- TiMnTe4 (P-3m1), +3% biaxial strain in the (0001) plane, other dimensions held: HSE largest single-site spin moment (m_max) 3.890 μ_B